{"formula": "ZrMoC2", "sg": "P4/mmm, #123", "case": "-0.75% (001) biaxial strain", "xc": "DFT-PBEsol", "remark": "doubtful", "strain energy [meV per atom]": 3.211}